Computed values

crystal, symmetry, functional, remark, "conductivity-to-relaxation-time ratio (undoped, a direction, 600 K) [×10¹⁸ per Ω m s]", "conductivity-to-relaxation-time ratio (undoped, a direction, 900 K) [×10¹⁸ per Ω m s]", c-axis electrical conductivity per relaxation time σ/τ of the undoped material at 600 K [×10¹⁸ per Ω m s], c-axis electrical conductivity per relaxation time σ/τ of the undoped material at 900 K [×10¹⁸ per Ω m s]
tetragonal Hf2RuPdSb2, I-42d, r2SCAN+SOC, "The undoped crystal's own electrons and holes change the coefficient by 10 μV/K or more up to 10¹⁸ per cm³ at 900 K, and the second set's often at heavier doping and lower temperature too. Those values hang on the gap, and on giving electrons and holes the same relaxation time. HSE06 gives these bands a gap of 1.12 eV", 0.0015, 0.053, 0.0012, 0.040